Computed values

formula, symmetry, case, method, result
alpha-Al2O3, R-3c, "C on O's site next to Zn on Al's site, charge -1, spin 1, about C1 symmetry, nucleus: Al with 5 O at 1.87 to 2.01 Å and 1 C at 1.91 Å, 1.91 Å from the atom with the most spin", PBEsol on HSE06 geometries, ²⁷Al nuclear quadrupole coupling constant (NQCC) -13.3 MHz; net unpaired spin inside the atomic Voronoi polyhedron 0.013 electrons
wurtzite aluminum nitride, -, "B–B complex (B_Al–B_Al), charge +1, spin 1/2, about C1 symmetry, nucleus: Al with 4 N at 1.88 to 1.93 Å, 4.29 Å from the atom with the most spin", HSE06 hybrid DFT, ²⁷Al nuclear quadrupole coupling constant (NQCC) 2.21 MHz; η_Q 0.68; net unpaired spin inside the atomic Voronoi polyhedron 0.011 electrons; l = 0 projected spin population in the atom's PAW sphere 0.002 electrons; p-projected spin magnetization within the atom's PAW sphere 0.006 electrons; d-projected spin magnetization within the atom's PAW sphere 0.002 electrons